Simulation summary

Crystal  Symmetry  System  Theory  Remark  Result
gaseous PtOBr2  -  name: dibromooxoplatinum  PBE0-D3(BJ)//ωB97X-D3(BJ)  not checked against measurements  vertical detachment energy of the anion 3.87 eV
CaF2  Fm-3m  fluorite-type structure, in tension along [111], other stresses relaxed  r2SCAN  past the first instability in r2SCAN  min. phonon freq. (12.5% tensile strain, small-supercell q-points, excl. Γ acoustic modes, imaginary if < 0) -1.58 THz
mono-I-terminated Si(100)-(2×1) (one I bonded to each dimer atom)  -  etch step (*Si)2(*SiI)SiI + I(g) → (*Si)2SiI2 + *SiI• (I• breaking the Si-Si dimer bond), 1.18 nm² supercell  RPBE//r²SCAN+rVV10  not checked against measurements; a ligand bridges two atoms, which the equation doesn't show; includes the strain of a crowded layer; its electronic state is in doubt; without the halogen atom's spin-orbit coupling  reaction energy with the separated reactants as the zero of energy 1.90 eV
Re  P63/mmc  vacancy-mediated ruthenium diffusion, Re-site substitutional–vacancy pair, vacancy also on the Re site  optB86b-vdW on r²SCAN geometries  the same calculation in r2SCAN missed its lab check on differences between solutes  activation energy of diffusion with equilibrium vacancies 5.21 eV; E_a for diffusion at constant c_v 1.88 eV